DFT results

| Formula | System | Theory | Remark | ⁶⁹Ga isotropic hyperfine coupling [MHz] | ⁶⁹Ga anisotropic hyperfine parameter b (A∥ = a + 2b) [MHz] |
|---|---|---|---|---|---|
| gallium mononitride (GaN) | Cu replacing Ga (CuGa), charge +1, spin 3/2, about C3v symmetry, nucleus: Ga with 4 N at 1.94 to 1.96 Å, 5.2 Å from the atom with the most spin | PBEsol on HSE06 geometries | the isotropic part lacks core polarization | -3.64 | -0.03 |